DFT results

## CuAl$_{2}$ in I4/mcm, tetragonal, In replacing Al, rich limits set by the pure elements or spontaneous vacancies, ignoring other compounds
DFT (r2SCAN) results
remark: not checked against measurements
defect formation energy of dissolved In, Cu-rich chemical potentials, bulk In reference: 0.43 eV
defect formation energy of dissolved In, Al-rich chemical potentials, bulk In reference: 0.67 eV

## Si–H bond scission in SiH* to give Si* and H* on Co/Si-terminated CoSi(100)
r2SCAN+rVV10//rev-vdW-DF2 results
remark: not checked against measurements; the slab's lower magnetic state isn't used
ΔE$_{rxn}$ (species adsorbed separately): -0.05 eV

## P42/nmc-phase ZrO$_{2}$ whose cation sites are 6.25% Sc and whose O sites are 1.56% vacant, the vacancies compensating the dopant, clamped to the polar phase's (111) plane at -3% biaxial strain, in its own lowest orientation, one quasi-random Zr30Sc2O63 cell
r2SCAN+rVV10 results
remark: this method missed its lab check; the tetragonal cell is distorted, and is tetragonal only on average
energy relative to the polar orthorhombic Pca2_1 film: -46.8 meV per formula unit

## gas-phase dissociative ionization e⁻ + ZnMeF → ZnMe + F⁺ + 2 e⁻
PBE0-D3(BJ)//ωB97X-D3(BJ) results
remark: not checked against measurements
thermochemical threshold E$_{th}$(0 K): 22.79 eV

## (Mg, Hf)-codoped GaN in the rocksalt structure (8.33% and 8.33% of cation sites, respectively), stress-free, one quasi-random Ga40Mg4Hf4N48 cell
DFT-PBEsol results
remark: not checked against measurements
a-axis lattice constant: 4.266 angstrom

## gaseous tBuBr⁺, doublet, in loosely held pieces, cation of: tert-butyl bromide
ωB97X-D3(BJ) results
distance between the closest pair of carbon and hydrogen atoms: 1.098 angstrom
shortest C-C distance: 1.471 Å
distance between the closest pair of carbon and bromine atoms: 3.045 angstrom

## reaction (Cp)* → cyclo[CCHCHCHCH]* + H* on Si-terminated tetragonal MoSi2(112)
harmonic transition-state theory on r2SCAN+rVV10//rev-vdW-DF2 results
remark: the same calculation in rev-vdW-DF2 missed its lab check on barriers
base-10 logarithm of the per-site reverse rate constant in s⁻¹ at 300 °C and unit coverages: -1.2

## reaction (MeCp)* → cyclo[C(CH2)CHCHCHCH]* + H* on Sc/Si-terminated ScSi(010) (axes c < a < b)
rev-vdW-DF2 results
C-H bond length in the transition state (breaking bond): 1.69 angstrom
imaginary frequency of the transition state (magnitude, rigid slab): 975 cm⁻¹
net Bader charge on the adsorbate in the activated complex: -1.27 e
ZPE(TS) − ZPE(reactant state): -0.20 eV

## bare Cu(110), aniline adsorbed, 1.08 nm² cell
r2SCAN+rVV10 results
Δμ$_{z}$ of the cell on adsorption, with z along the outward normal and positive meaning positive end outward: 0.68 e Å
work function change upon adsorption: -1.19 eV
vibrational zero-point term in the adsorption energy: 0.01 eV
harmonic entropy change of adsorption, ΔS$_{ads}$(250 °C, 1 bar): -189 J/(mol K)

## polar o-Hf$_{0.5}$Zr$_{0.5}$O$_{2}$ with 3.12% of the cations replaced by Mg and 1.56% of the O sites left vacant as compensation, clamped to the polar phase's (001) plane at +2% biaxial strain, in its own lowest orientation, one quasi-random Zr16Hf15MgO63 cell
DFT (r2SCAN) results
remark: not checked against measurements
computed E$_{g}$ (counting any defect levels): 4.20 eV

## the reaction SiCH3* + H* → CH4* + Si* on Si-terminated MnP-type RhSi(011) (axes b < a < c)
optB88-vdW//rev-vdW-DF2 results
remark: not checked against measurements
ΔE$_{rxn}$ (species adsorbed separately): 0.07 eV

## amorphous Ga2O3, O atom (bonded to 4 Ga; 3.86 Å from the defect) at interstitial H (charge +1; as a hydroxyl; nearest metals Ga at 2.3 Å, Ga at 2.6 Å, Ga at 2.7 Å, Ga at 2.8 Å and Ga at 2.9 Å)
HSE06 on r2SCAN geometries results
remark: such values missed their lab check; a learned potential made the glass; includes a lasting rearrangement of the glass
electric quadrupole coupling constant C_Q of the O-17 nucleus: 2.88 MHz

## SrCu$_{2}$Ga in R$\bar{3}$m, rhombohedral, averaged over orientations, single crystal with fully diffuse surfaces
r2SCAN + a Boltzmann size-effect model results
remark: not checked against measurements; its bulk resistivity comes from a calculation that missed its lab check
electrical resistivity at T = 295 K for a square cross-section interconnect line with 5 nm width: 90.7 μΩ·cm
electrical resistivity at T = 295 K for a square cross-section interconnect line with 10 nm width: 62.1 μΩ·cm
electrical resistivity at T = 295 K for a square cross-section interconnect line with 20 nm width: 47.5 μΩ·cm
electrical resistivity at T = 295 K for a square cross-section interconnect line with 50 nm width: 38.9 μΩ·cm

## amorphous In-Ga-Zn oxide (In:Ga:Zn = 1:2:1), O atom (of those within 4 Å) whose 1s level changes most at an O vacancy holding one H (charge +1)
r2SCAN ΔSCF results
remark: not checked against measurements; a learned potential made the glass; without the cell's charged background, about 0.2 eV higher per unit of positive charge; some sites include a lasting rearrangement of the glass
O 1s ⟨ΔE$_{b}$⟩ over 12 sites (zero at the mean O binding energy of the film without defects): 0.20 eV
XPS binding-energy shift of O 1s from the oxygen average in the defect-free film (lowest value among 12 sites): -0.14 eV
XPS binding-energy shift of O 1s from the oxygen average in the defect-free film (highest value among 12 sites): 0.91 eV

## Bi-doped monoclinic ZrO$_{2}$ (P21/c) with Bi on 18.8% of cation sites and charge-compensating vacancies on 4.69% of O sites, stress-free, one quasi-random Zr26Bi6O61 cell
r2SCAN+rVV10 results
mean static dielectric constant at fixed strain: 22.1
lowest principal static dielectric constant at constant strain: 18.9
ε$_{2}$^S (static, ε$_{1}$^S ≤ ε$_{2}$^S ≤ ε$_{3}$^S, principal values): 23.5
ε$_{max}$^S (static, largest principal value): 24.0

## reaction Ir(MeCp)(chd)* → Ir(cyclo[CH2CHCHCHCHCH])(MeCp)* + H* on Ir(111) precovered with 7.4 O per nm², 1.61 nm² cell, chd: 1,3-cyclohexadiene
optB88-vdW//rev-vdW-DF2 results
remark: the same calculation in rev-vdW-DF2 missed its lab check on clean surfaces' barriers
transition-state energy relative to that on the clean surface, both referenced to the gas phase: -0.14 eV

## amorphous indium gallium zinc oxide with an atomic ratio of In:Ga:Zn = 1:1:4, O atom (bonded to 2 In and 2 Zn; 3.60 Å from the defect) at an O vacancy (charge +2; the missing O was bonded to 1 In and 3 Zn; nearest metals Zn at 1.9 Å, Zn at 2.1 Å, In at 2.2 Å, Zn at 2.5 Å and Zn at 3.6 Å)
DFT (r2SCAN) results
remark: not checked against measurements; a learned potential made the glass; without the cell's charged background, about 0.2 eV higher per unit of positive charge; with the core hole its sign may differ
O 1s XPS binding energy shift (initial-state approximation) referenced to the mean of all O sites in the defect-free film: 0.20 eV
O 1s binding energy shift without final-state effects, relative to the same atom in the absence of the defect: -0.04 eV

## low-density amorphous InGaZnO$_{4}$ (4.75 g/cm³), In atom (with a share of the trapped electrons; neighbours O at 2.15, 2.15 and 2.22 Å; nearest metal Zn at 2.67 Å; 3.53 Å from the defect) at interstitial H (charge -1; as a hydroxyl; nearest metals Zn at 2.4 Å, In at 2.5 Å, Zn at 2.5 Å, Zn at 2.9 Å and Ga at 3.1 Å)
HSE06 ΔSCF on r2SCAN geometries results
remark: not checked against measurements; a learned potential made the glass; metals trap two of the electrons, and in HSE06 such forms are almost never as stable as charge +1; without the cell's charged background, about 0.2 eV higher per unit of positive charge
E$_{B}$(In 3d) − ⟨E$_{B}$(In 3d, defect-free film)⟩: -0.31 eV

## Al-rich antiphase boundary on (1 1 1) with displacement vector 1/2[1 0 0] in fluorite PtAl2
DFT (r2SCAN) results
excess volume per area (against the perfect crystal with as many atoms): 0.46 Å
nearest-neighbour Al–Al spacing (minimum): 2.92 angstrom
smallest distance between an aluminum atom and any platinum atom: 2.47 angstrom
nearest-neighbour Pt–Pt spacing (minimum): 4.16 angstrom

## SiO$_{2}$/Si(001), Si atom (bonded to 3 O at 1.63 to 1.66 Å and 1 Si at 2.42 Å; 1.4 Å from the defect's centre; 2.5 Å into the amorphous SiO2 from the interface) at an O vacancy (charge 0; 3.1 Å into the amorphous SiO2 from the interface) in a stack
PBEsol ΔSCF on HSE06 geometries results
remark: atoms' shifts narrowly missed their lab check; one small model of the interface; the frozen core made Si's shifts 12% too large in test molecules; includes this model's interface dipole
Si 2p core-level binding-energy shift ΔE$_{B}$ from the average peak position inside the pristine silicon: 3.17 eV
initial-state contribution to the Si 2p core-level shift relative to the mean line position inside the defect-free Si: 1.55 eV
Si 2p final-state shift, referenced to the mean peak position in the interior of the pristine Si: 1.62 eV

## the reaction Ni(tmeda)Cl2* → Ni(CH3N(CH2)CH2CH2N(CH3)CH3)Cl2* + H* on Al/Ni-terminated NiAl(110) precovered with 12.2 Al per nm², 1.64 nm² cell, tmeda: tetramethylethylenediamine
harmonic transition-state theory on rev-vdW-DF2 results
remark: this method missed its lab check on clean surfaces' barriers; an adsorbed state may be short-lived; it may split as it lands; only an estimate, as no saddle converged; may be too fast, as any rise to the separated fragments isn't counted
log10 of the forward rate constant in s⁻¹ at 200 °C: 5.1
log10 of the forward rate constant in s⁻¹ at 300 °C: 6.2
log10 of the forward rate constant in s⁻¹ at 400 °C: 7.0

## zinc-blende BP in F$\bar{4}$3m, cubic, Mg replacing B, charge -1
DFT-PBEsol results
magnesium–phosphorus distance for the 4 closest phosphorus neighbors: 2.26 angstrom
radial force constant k$_{r}$ between Mg and each of its 4 nearest P neighbours: 12.1 eV/Å²

## an isolated pair of neutral Ga and In atoms, lowest electronic state found, classical scattering by the repulsive part of the potential, by centre-of-mass energy
scalar-relativistic LDA results
remark: not checked against measurements
momentum-transfer cross section at 100 eV: 4.43 Å²
momentum-transfer cross section at 300 eV: 2.87 Å²
momentum-transfer cross section at 1000 eV: 1.57 Å²
momentum-transfer cross section at 3000 eV: 0.827 Å²

## fifth transition state in the aqueous cleavage of the Si-N bond of Si(NH2)2(OH)-NHSiH3 (a cluster model of silicon nitride) by water (helped by NH3), 3 further explicit waters, etchant at 1 mol/L, associative path; at this point: Si-N breaks
ωB97M-V/SMD//B3LYP-D4 results
WBI of the Si–N bond to the leaving group: 0.22
intrinsic atomic orbital partial charge on the central silicon atom: 1.77 e
IAO charge on the leaving N: -0.96 e

## gaseous Ga(PH3), name: (phosphine)gallium
binary-encounter-Bethe (BEB) theory on Hartree-Fock orbitals with an ωB97M-V threshold results
remark: not checked against measurements
total cross section for ionization by electron impact at 8 eV: 1.23 Å²
total cross section for ionization by electron impact at 10 eV: 2.16 Å²
total cross section for ionization by electron impact at 12 eV: 3.12 Å²
total cross section for ionization by electron impact at 15 eV: 4.30 Å²
total cross section for ionization by electron impact at 20 eV: 6.31 Å²
total cross section for ionization by electron impact at 30 eV: 8.43 Å²

## the gas-phase reaction AlMe3(OMe2) → AlMe3 + Me2O
a collision-limit estimate on ωB97M-V//PBE0-D3(BJ) results
remark: not checked against measurements
log10 of an upper bound on the high-pressure rate constant in s⁻¹ at 200 °C: 9.0
log10 of an upper bound on the high-pressure rate constant in s⁻¹ at 300 °C: 10.5
log10 of an upper bound on the high-pressure rate constant in s⁻¹ at 400 °C: 11.5

## Si(nPr)(OMe)3 adsorbed on bare Ru(0001), coverage 0.63 per nm², intact
rev-vdW-DF2 results
d$_{min}$(O_ads-Ru_surf): 2.26 angstrom

## (2×1) Si(100) with F on every dimer atom, one each, etch step (*Ge)2(*SiF)SiF + HF(g) → (*Ge)2SiF2 + *SiHF (HF breaking the Si-Si dimer bond; Ge in place of two of the site's Si neighbours), 1.18 nm² cell
HSE06-D3(BJ)//r2SCAN+rVV10 results
remark: r2SCAN+rVV10 missed its lab check on barriers
intrinsic activation energy (relative to the adsorbed reactant): 1.52 eV
E$_{TS}$ − E$_{separated}$ reactants: 1.30 eV
reverse barrier: 2.72 eV
overall barrier height, max(E$_{j}$ − E$_{i}$) for state j after state i: 1.52 eV

## PtSi in Pnma, orthorhombic, free-standing 0.84 nm thick (100) film, 12 atomic layers, both faces Si-terminated and cut 0.96 Å above the next Pt layer, 300 K, current along [010]
RPBE on rescaled r2SCAN geometries results
remark: not checked against measurements
ballistic-limit G/W: 5.70 G₀/nm
Sharvin conductance per unit area: 0.519 ×10¹⁵ S/m²
area-normalized ballistic conductance relative to bulk: 1.22
σ/σ$_{bulk}$ in the constant relaxation time approximation with τ = τ$_{bulk}$: 1.23

## bare RuAl(110), surface Ru atom (bonded to 6 Al and 4 Ru, and to Cl of the adsorbate; 0.1 Å above the adsorbate-free surface's top heavy atom; one of 4 alike) beside reacted Cl2 (split into 2 × Cl (on Al and Ru)), coverage 1.00 per nm²
r2SCAN ΔSCF on r2SCAN+rVV10 geometries results
remark: its lab check passed, but had no case like this; other products may be lower
Ru 3d5/2 CLS relative to the substrate component: -0.01 eV
initial-state part of BE(Ru 3d5/2) − BE(substrate Ru 3d5/2): 0.11 eV
relaxation contribution to the Ru 3d5/2 chemical shift with respect to the substrate peak: -0.12 eV

## the reaction Rh(cod)(Cp)* → Rh(cyclo[CH2CH2CHCHCH2CHCHCH])(Cp)* + H* on Rh(111) precovered with 3.8 NH per nm², 1.57 nm² cell, cod: 1,5-cyclooctadiene
harmonic transition-state theory on rev-vdW-DF2 results
remark: this method missed its lab check on clean surfaces' barriers; may be too fast, as any rise to the separated fragments isn't counted
log10 of the forward rate constant in s⁻¹ at 200 °C: 7.8
log10 of the forward rate constant in s⁻¹ at 300 °C: 8.8
log10 of the forward rate constant in s⁻¹ at 400 °C: 9.5

## NH$_{2}$N/Ni(111) adsorption system
rev-vdW-DF2 results
net atoms-in-molecules (AIM) charge of the adsorbate: -0.40 e
ΔΦ$_{ads}$ at an area of 0.85 nm² per adsorbate: -0.88 eV
largest harmonic frequency of the adsorbed species: 3464 cm⁻¹